Simulation summary

the product complex of the gas-phase ligand exchange WF6 + Al(N(CH3)2)3 → W(N(CH3)2)F5 + Al(N(CH3)2)2F, singlet / PBE0-D3(BJ)//ωB97X-D3(BJ) (remark: not checked against measurements) / enthalpy at 298 K relative to the separated reactants -147.1 kJ/mol
BHBr2···Al(CH3)2Br product complex formed by gas-phase ligand exchange between BBr3 and AlH(CH3)2, singlet / PBE0-D3(BJ)//ωB97X-D3(BJ) (remark: not checked against measurements) / enthalpy at 298 K relative to the separated reactants -168.8 kJ/mol
product complex of the gas-phase silylation Cu(acac)2 + Si2H6 → Cu(SiH3)(acac) + SiH3OC(CH3)(CHC(CH3)(O)), doublet; acac: acetylacetonate / r²SCAN-D4//ωB97X-D3(BJ) (remark: not checked against measurements) / enthalpy at 298 K relative to the separated reactants 25.1 kJ/mol
pre-reaction complex for the gas-phase abstraction reaction IrH(CO)4 + CH3 → Ir(CO)4 + CH4, doublet / PW6B95-D3(BJ)//ωB97X-D3(BJ) (remark: not checked against measurements; strong spin-orbit coupling is left out) / enthalpy at 298 K relative to the separated reactants -1.3 kJ/mol
BHCl2···AlH2Cl product complex formed by gas-phase ligand exchange between BCl3 and AlH3, singlet / PW6B95-D3(BJ)//ωB97X-D3(BJ) (remark: not checked against measurements) / enthalpy at 298 K relative to the separated reactants -199.9 kJ/mol
pre-reaction complex of the gas-phase protolysis GaF3 + CH3OH → Ga(CH3O)F2 + HF, singlet / r²SCAN-D4//ωB97X-D3(BJ) (remark: not checked against measurements) / enthalpy at 298 K relative to the separated reactants -123.8 kJ/mol
pre-reaction complex for the gas-phase abstraction reaction HfF4 + CH3 → HfF3 + CH3F, doublet / ωB97M-V//ωB97X-D3(BJ) (remark: not checked against measurements; strong spin-orbit coupling is left out) / enthalpy at 298 K relative to the separated reactants -20.6 kJ/mol
reactant complex of the gas-phase oxidative addition CoCp(CO) + N2H4 → Co(NH2)2Cp(CO), triplet / ωB97M-V//ωB97X-D3(BJ) (remark: not checked against measurements) / enthalpy at 298 K relative to the separated reactants -60.7 kJ/mol
initial complex of AlH(CH3)2 with Al(C2H5)3 on the gas-phase ligand-exchange pathway to AlH(C2H5)(CH3) + Al(C2H5)2(CH3), singlet / PW6B95-D3(BJ)//ωB97X-D3(BJ) (remark: not checked against measurements) / enthalpy at 298 K relative to the separated reactants -125.2 kJ/mol
intermediate formed when TaCl5 undergoes gas-phase ligand exchange with AlH3 to yield TaHCl4 and AlH2Cl, singlet, with both the old and the new bonds / PBE0-D3(BJ)//ωB97X-D3(BJ) (remark: not checked against measurements) / enthalpy at 298 K relative to the separated reactants -130.7 kJ/mol
reactant complex of the gas-phase reaction MoCl5 + cyclo[NHSiH2NHSiH2] → Mo(cyclo[NSiH2NHSiH2])Cl4 + HCl, doublet; second reactant: a molecular model of a silazane ring of two Si; surface modeled: silicon nitride / PBE0-D3(BJ)//ωB97X-D3(BJ) (remark: not checked against measurements; a structure keeps a stray imaginary mode) / enthalpy at 298 K relative to the separated reactants -91.7 kJ/mol
pre-reaction complex for the gas-phase abstraction reaction NbBr5 + CH3 → NbBr4 + CH3Br, doublet / PBE0-D3(BJ)//ωB97X-D3(BJ) (remark: not checked against measurements) / enthalpy at 298 K relative to the separated reactants -23.2 kJ/mol
complex formed between CH3C(O)OH and Si(OCH3)(OSiH3)3 in the gas phase before they react to yield Si(OH)(OSiH3)3 and CH3OC(CH3)O, singlet; second reactant: a molecular model of a methoxy group; surface modeled: silica / r²SCAN-D4//ωB97X-D3(BJ) (remark: not checked against measurements) / enthalpy at 298 K relative to the separated reactants -45.7 kJ/mol
product complex (PC) for the abstraction TiCl4(g) + SiH3(g) → TiCl3(g) + SiH3Cl(g), doublet / ωB97M-V//ωB97X-D3(BJ) (remark: not checked against measurements) / enthalpy at 298 K relative to the separated reactants -158.6 kJ/mol
MoHCl4···SiCl(CH3)3 product complex formed by gas-phase ligand exchange between MoCl5 and SiH(CH3)3, doublet / r²SCAN-D4//ωB97X-D3(BJ) (remark: not checked against measurements) / enthalpy at 298 K relative to the separated reactants -68.6 kJ/mol
RhCl(CO)···SiH2Cl2 precursor complex on the gas-phase oxidative-addition pathway to Rh(SiH2Cl)Cl2(CO), triplet / PBE0-D3(BJ)//ωB97X-D3(BJ) (remark: not checked against measurements) / enthalpy at 298 K relative to the separated reactants -38.4 kJ/mol
intermediate of the gas-phase ligand exchange ScCp2Cl + BH3 → ScHCp2 + BH2Cl, singlet, with both the old and the new bonds / PW6B95-D3(BJ)//ωB97X-D3(BJ) (remark: not checked against measurements) / enthalpy at 298 K relative to the separated reactants -117.2 kJ/mol
intermediate formed when Hf(CH3O)4 undergoes gas-phase ligand exchange with AlH3 to yield HfH(CH3O)3 and AlH2(CH3O), singlet, with both the old and the new bonds / PBE0-D3(BJ)//ωB97X-D3(BJ) (remark: not checked against measurements) / enthalpy at 298 K relative to the separated reactants -155.4 kJ/mol
an intermediate of the gas-phase reaction Hf(CH3O)(MeCp)2(CH3) + cyclo[NHSiH2NHSiH2] → Hf(NHSiH2NHSiH2OCH3)(MeCp)2(CH3), singlet, with both the old and the new bonds; second reactant: a molecular model of a silazane ring of two Si; surface modeled: silicon nitride / PBE0-D3(BJ)//ωB97X-D3(BJ) (remark: not checked against measurements; a structure keeps a stray imaginary mode) / enthalpy at 298 K relative to the separated reactants -63.9 kJ/mol
complex formed between Si(CH3)3(OCH3) and HOSiH2OSiH2OH in the gas phase before they react to yield Si(CH3)3(OSiH2OSiH2OH) and CH3OH, singlet; second reactant: a molecular model of a pair of neighbouring silanols; surface modeled: silica / r²SCAN-D4//ωB97X-D3(BJ) (remark: not checked against measurements) / enthalpy at 298 K relative to the separated reactants -49.8 kJ/mol
GaHF2···SiHCl2F product complex formed by gas-phase ligand exchange between GaF3 and SiH2Cl2, singlet / ωB97M-V//ωB97X-D3(BJ) (remark: not checked against measurements) / enthalpy at 298 K relative to the separated reactants -132.7 kJ/mol
SiH(CH3)3···AlH2Cl product complex formed by gas-phase ligand exchange between SiCl(CH3)3 and AlH3, singlet / ωB97M-V//ωB97X-D3(BJ) (remark: not checked against measurements) / enthalpy at 298 K relative to the separated reactants -90.1 kJ/mol
entrance-channel complex of the gas-phase ScCl3 + SiH2Cl2 → Sc(SiHCl2)Cl2 + HCl silylation, singlet / ωB97M-V//ωB97X-D3(BJ) (remark: not checked against measurements) / enthalpy at 298 K relative to the separated reactants -66.2 kJ/mol
Nb(CH3)I4···Al(CH3)2I product complex formed by gas-phase ligand exchange between NbI5 and Al(CH3)3, singlet / PBE0-D3(BJ)//ωB97X-D3(BJ) (remark: not checked against measurements) / enthalpy at 298 K relative to the separated reactants -102.4 kJ/mol
product complex (PC) for the abstraction MoF6(g) + SiH3(g) → MoF5(g) + SiH3F(g), doublet / r²SCAN-D4//ωB97X-D3(BJ) (remark: not checked against measurements) / enthalpy at 298 K relative to the separated reactants -240.2 kJ/mol
the reactant complex of the gas-phase oxidative addition Pt(CH3)2(CO) + NH3 → PtH(CH3)2(NH2)(CO), singlet / ωB97M-V//ωB97X-D3(BJ) (remark: not checked against measurements) / enthalpy at 298 K relative to the separated reactants -111.2 kJ/mol
post-reactive complex in the gas-phase abstraction reaction of H atoms with RuCl4 to give RuCl3 and HCl, doublet / PW6B95-D3(BJ)//ωB97X-D3(BJ) (remark: not checked against measurements; a ground state's spin is unsure; spin-contaminated) / enthalpy at 298 K relative to the separated reactants -187.9 kJ/mol
reactant complex of the gas-phase oxidative addition Mo(CH2CHCH2)Cp(CO) + SiH2Cl2 → MoH(CH2CHCH2)(SiHCl2)Cp(CO), singlet / ωB97M-V//ωB97X-D3(BJ) (remark: not checked against measurements) / enthalpy at 298 K relative to the separated reactants -61.4 kJ/mol
pre-reactive complex of MoO2Br2 and SiH3OH leading to MoO(OSiH3)(OH)Br2 in the gas phase, singlet; second reactant: a molecular model of a lone silanol, in its smallest model; surface modeled: silica / ωB97M-V//ωB97X-D3(BJ) (remark: not checked against measurements) / enthalpy at 298 K relative to the separated reactants -35.0 kJ/mol
HfClF3···TiCl3F product complex formed by gas-phase ligand exchange between HfF4 and TiCl4, singlet / PBE0-D3(BJ)//ωB97X-D3(BJ) (remark: not checked against measurements) / enthalpy at 298 K relative to the separated reactants -48.9 kJ/mol
intermediate of the gas-phase abstraction MoO2Br2 + SiH3 → MoO2Br + SiH3Br, doublet, with both the old and the new bonds, off the path / ωB97M-V//ωB97X-D3(BJ) (remark: not checked against measurements) / enthalpy at 298 K relative to the separated reactants -118.4 kJ/mol
intermediate of the gas-phase ligand exchange Ru(EtCp)(dmpd) + AlH3 → RuH(dmpd) + AlH2(EtCp), singlet, with both the old and the new bonds; dmpd: 2,4-dimethylpentadienyl / ωB97M-V//ωB97X-D3(BJ) (remark: not checked against measurements) / enthalpy at 298 K relative to the separated reactants -50.3 kJ/mol